Simulation summary

monoclinic HfO$_{2}$ (space group P2$_{1}$/c, #14), Cu-Sc pair ($\mathrm{Cu_{i}}$–$\mathrm{Sc_{Hf}}$), charge +1, spin 1/2, about C1 symmetry, nucleus: Hf with 7 O at 2.05 to 2.22 Å and 1 Cu at 2.59 Å, 2.59 Å from the atom with the most spin | DD-PBE0 on HSE06 geometries | net spin on the atom (in its Voronoi cell): -0.005 electrons